We ran r²SCAN with HSE06 band edges + a hydrogenic model with r²SCAN's band mass on H at an interstitial site (H_i) in cubic SrTiO3 (remark: a lower state may be missing; the host's gap is unsure) and found that its (+1/0) charge transition level above the VBM is 3.33 eV and its (+1/0) charge transition level below the CBM is 0.00 eV.

When the reaction H* + H* → H2(g) (recombinative desorption) at neighbouring atoms of two dimers in one row (Ge-H and Ge-H) on H-covered Ge(001)-2×1, with one As atom as the first atom's partner in its dimer (no H on As, 2.56 nm² cell) is calculated with RPBE//r²SCAN+rVV10 (remark: r2SCAN+rVV10 missed its lab check on barriers), the reaction barrier is 1.39 eV and the reverse barrier from the adsorbed products is 0.38 eV.

When a Ga atom (bonded to 4 O; to 5 O without the defect; 2.23 Å from the defect) at an O vacancy holding two H (charge +2; as one H on metal and a hydroxyl; the missing O was bonded to 2 In and 2 Ga; nearest metals Ga at 2.0 Å, In at 2.2 Å, Ga at 2.2 Å, In at 2.7 Å and Ga at 3.4 Å) in amorphous In-Ga mixed oxide with a molar In-to-Ga ratio of 3:1 is calculated with r2SCAN (remark: such values missed their lab check; a learned potential made the glass), the quadrupole interaction constant C_Q of the ⁷¹Ga nucleus is 36.2 MHz and the η_Q is 0.78.

We ran r²SCAN-D4/SMD//B3LYP-D4 on the aqueous cleavage of the Ti-N bond of Ti(OH)3-NH2 (a cluster model of the oxidised surface of a nitride of Ti) by F⁻ (3 further explicit waters, etchant at 1 mol/L, a path on which the metal first binds the new group) (remark: this method missed its lab check; the metal has fewer neighbors than in many solids, so may react far more easily than its film; the metal may hold too few waters; ωB97M-V's barriers on metals are below measured ones) and found that its Gibbs energy of activation at 25 °C taken as the largest increase from the reactants or any preceding minimum is 19.8 kJ mol⁻¹ and its log10(k_Eyring/s⁻¹) per bond at 25 °C with 1 mol/L etchant is 9.3.

We ran r²SCAN+rVV10 on a Si atom (bonded to H and 3 N) of intact adsorbed SiH(NMe2)3 on clean AlN(10-10) (coverage 1.08 per nm²) (remark: at best metastable, as a reacted form is lower) and found that its d_Si-H is 1.46 Å, its shortest Si–N bond is 1.71 Å, its maximum Si–N bond length is 1.80 Å and its vertical position with respect to the top non-H surface atom prior to adsorption is 2.6 Å.

We ran HSE06 + Boltzmann transport with a constant mean free path on Zr3Cu4Ge2 in P-62m (r2SCAN structure) (remark: the same calculation in r2SCAN missed its lab check) and found that its Hall carrier density at 295 K from the absolute value of the average Hall coefficient is 0.574 ×10²² cm⁻³ and its ratio of Hall mobility to mean free path (in nm) at 295 K is 3.24 cm2/V·s.

We ran r2SCAN on a Ta substitutional (TaNb) in Nb in No. 229 and found that its relaxation volume V_rel calculated with a supercell of 216 lattice sites is 0.0 Å3, its shortest defect–Nb distance is 2.87 Å and its QTAIM charge of the Ta defect atom is -0.20 e.

We ran HSE06 on r²SCAN geometries on an O atom (neighbours Ga at 1.86 Å (which has 3 O), Zn at 1.95 Å (4 O), Zn at 1.99 Å (4 O), Zn at 2.20 Å (5 O); 2.77 Å from the defect) at an O vacancy (charge +1; the missing O was bonded to 1 Ga and 2 Zn; nearest metals Ga at 1.6 Å, Zn at 1.7 Å, Zn at 2.6 Å, Ga at 3.0 Å and Zn at 3.7 Å) in amorphous In-Ga-Zn-O (In:Ga:Zn = 1:3:6) (remark: not checked against measurements; a learned potential made the glass; this form is never the stable one in HSE06) and found that its isotropic component of the ¹⁷O hyperfine tensor is -33.4 MHz, its smallest-magnitude principal component of the oxygen-17 hyperfine interaction is -20.1 MHz, its intermediate-magnitude ¹⁷O A-tensor principal component is -20.4 MHz and its ¹⁷O hyperfine tensor eigenvalue of greatest magnitude is -59.8 MHz.

When an O atom (bonded to 3 In; 3.64 Å from the defect) at an O vacancy (charge 0; the missing O was bonded to 4 In; nearest metals In at 2.0 Å, In at 2.0 Å, In at 2.5 Å, In at 3.0 Å and Zn at 3.4 Å) in amorphous In-Ga-Zn-O (In:Ga:Zn = 10:1:1) is calculated with r2SCAN (remark: such values missed their lab check; a learned potential made the glass; it may ionize in a larger cell), the ¹⁷O QCC (C_Q) is 4.80 MHz and the η_Q is 0.28.

We ran r²SCAN+rVV10 on one Zn atom on free-standing monolayer h-BN with a four-atom hole (one N and its three neighbours) whose 6 rim atoms are replaced by O (where it lands) and found that its atoms-in-molecules (AIM) charge on Zn is 0.04 e, its atomic moment of zinc by Hirshfeld analysis is 0.00 μ_B, its M_tot is 0 μ_B, its shortest Zn-O distance is 3.40 Å and its shortest Zn-B distance is 3.68 Å.

We ran r2SCAN on an In atom (bonded to 6 O at 2.09 to 2.55 Å) in melt-quenched amorphous InGaZnO4 (quench rate 3 K/ps) (defect-free, quenched sample 7) (remark: such values missed their lab check, which had only other elements; a learned potential made the glass) and found that its indium-115 quadrupolar coupling C_Q is 269 MHz and its η_Q is 0.30.

We ran transition-state theory on optB88-vdW//r²SCAN+rVV10 (no better than guessing on published processes) on the initial uptake of (1-ethyl-1,4-cyclohexadiene)(ethylbenzene)ruthenium after the inhibitor 3-hexyne (100 Pa; a full layer wherever it stays) on bare Ru(0001) surface relative to amorphous SiO2 with 4.1 OH nm⁻² (precursor at 10 Pa) (remark: r2SCAN+rVV10 missed its lab check on sticking probabilities; first steps on ideal surfaces, not a film's selectivity; one patch of a glass that a learned potential made; the limits are for a further step that takes 1 s or no time; the reference surface relaxed to a lower form; the slab has a lower form; this approach missed its lab check on selectivity; uptake on Ru(0001) is rough; uptake on SiO2 is rough) and found that its lower limit of log10 of the uptake-rate ratio Ru(0001)/SiO2 at 250 °C is -72.6, its lower limit of log10 of the uptake-rate ratio Ru(0001)/SiO2 at 350 °C is -61.5, its upper limit of the log10 uptake-rate ratio Ru(0001)/SiO2 at 250 °C is -68.0 and its upper limit of the log10 uptake-rate ratio Ru(0001)/SiO2 at 350 °C is -55.7.

When Fe at an interstitial site (Fe_i) in zinc-blende Si0.5Ge0.5 in No. 216 (an ordered alloy, charge +1, spin 3/2, about C3v symmetry, nucleus: Fe with 4 Si at 2.45 to 2.50 Å and 6 Ge at 2.77 to 2.85 Å, part of the defect and with the most spin) is calculated with r²SCAN on HSE06 geometries, the integrated spin magnetization in the atom's Voronoi volume is 2.638 electrons.

We ran r²SCAN+rVV10 on an O atom (in C2H4O; bonded to C, and to Si of the surface; accepting an H bond from N) of reacted MeCHO (turned into C2H6NO (with NH2 from the slab, on Si)) on β-Si3N4(0001) with 6.0 NH2 and 6.0 NH per nm² (coverage 0.67 per nm²) (remark: other products may be lower) and found that its d_O-C is 1.44 Å, its O–Si(surf) bond length is 1.65 Å, its r(H···A) as hydrogen-bond acceptor from N–H is 2.22 Å and its vertical position with respect to the top non-H surface atom prior to adsorption is -0.1 Å.

When gaseous PtF2 (name: platinum difluoride) is calculated with ωB97M-V without VV10//ωB97X-D3(BJ), the permanent dipole moment is 0.00 D.

We ran PBE0-D3(BJ) on gaseous ZnCl2(PH3) and found that its dipole moment μ is 5.62 D, its ε_HOMO is -8.18 eV, its calculated E_gap (HOMO-LUMO) is 6.91 eV, its zero point energy is 75.0 kJ mol⁻¹, its standard entropy S° at 298 K is 382 J/(mol K) and its ω of the strongest IR band (harmonic) is 452 cm⁻¹.

We ran HSE06-D3(BJ)//r²SCAN+rVV10 on the etch step (*Si)2SiF2 + H(g) → (*Si)SiHF2 + *Si• (H• breaking the Si-Si back bond; once the site has reacted with 1 F2) on mono-F-terminated Si(100)-(2×1) (one F bonded to each dimer atom) (1.18 nm² cell) (remark: not checked against measurements) and found that its ΔE from the separated reactants to the product is -1.19 eV.

We ran r²SCAN+rVV10 on a C atom (bonded to 3 C) of intact adsorbed benzaldehyde on amorphous HfO2 bearing 6.7 OH groups per square nanometer (coverage 0.84 per nm²) (remark: one small patch, and a learned potential made the glass) and found that its d_min(C–C) is 1.40 Å, its longest C–C bond length is 1.45 Å and its vertical position with respect to the top non-H surface atom prior to adsorption is -0.4 Å.

When a C atom (in C5H8O2; bonded to 3 H and C; one of 2 alike) of reacted acetylacetone (enol) (turned into C6H11O2 (with CH3 from the slab, on Si)) on SiO2(101) (α-cristobalite, OSiMe3: 2.4 nm⁻², OH: 2.4 nm⁻²) (coverage 0.61 per nm²) is calculated with r²SCAN ΔSCF on r²SCAN+rVV10 geometries (remark: not checked against measurements; one of several forms of this termination; other products may be lower), the C 1s XPS chemical shift vs. C bonded to 3 H and one C (1.50 Å bond to its heavy neighbor) in gaseous acetylacetone is -1.49 eV, the initial-state part of the C 1s shift (relative to C bonded to 3 H and C in gaseous Hacac, 1.50 Å from its heavy neighbour) is -0.57 eV and the final-state (screening) part of the C 1s shift (relative to C bonded to 3 H and C in gaseous Hacac, 1.50 Å from its heavy neighbour) is -0.92 eV.

We ran r²SCAN+rVV10//rev-vdW-DF2 on the reaction Ru(CH3CH(CH2)CH3)Cl3* → Ru(CH3C(CH2)CH3)Cl3* + H* on Al-terminated RuAl(100) (remark: the same calculation in rev-vdW-DF2 missed its lab check; the barrier may be too low, as DFT didn't follow the whole path) and found that its activation energy from the adsorbed reactant is 0.43 eV.

When the gas-phase reaction CH3C(O)OH + SiH(NH2)3 → H2 + Si(NH2)3(OC(O)(CH3)) (second reactant: a molecular model of a hydride on nitride; surface modeled: silicon nitride) is calculated with PBE0-D3(BJ)//ωB97X-D3(BJ) (remark: not checked against measurements), the ΔH_r(T = 298 K) is -101.3 kJ mol⁻¹.

When Pd at an interstitial site (Pd_i) in α-Al2O3 in No. 167 (in the lowest form on its migration path) is calculated with r2SCAN (remark: not checked against measurements), the relaxation volume in charge state 0 is 18.9 Å3.

We ran r²SCAN+rVV10 on the V(001)/P4mm-BaTiO3(001)/V(001) junction in short circuit (17 cation planes thick, ending in TiO2, bcc V strained to fit the film, abrupt single-domain model, planes counted from the interface that the polarization points away from) (remark: not checked against measurements; the electrode is strained by up to 5.9%) and found that its average atoms-in-molecules (AIM) charge per cation in cation layer 1 is 2.00 e, its average atoms-in-molecules (AIM) charge per cation in cation layer 2 is 1.57 e, its average atoms-in-molecules (AIM) charge per cation in cation layer 3 is 2.29 e, its average atoms-in-molecules (AIM) charge per cation in cation layer 4 is 1.56 e, its average atoms-in-molecules (AIM) charge per cation in cation layer 5 is 2.29 e and its average atoms-in-molecules (AIM) charge per cation in cation layer 6 is 1.56 e.

When an O atom (bonded to 1 Ga and 2 Zn at 1.84 to 2.02 Å) in amorphous In-Ga-Zn-O (In:Ga:Zn = 1:1:4) (defect-free, quenched sample 1) is calculated with r2SCAN (remark: such values missed their lab check; a learned potential made the glass), the ¹⁷O QCC (C_Q) is 3.65 MHz and the η_Q is 0.27.